{"compound": "PaSiO4F", "space_group": "C2/m", "method": "r2SCAN meta-GGA", "volume [Å^3/atom]": 14.1}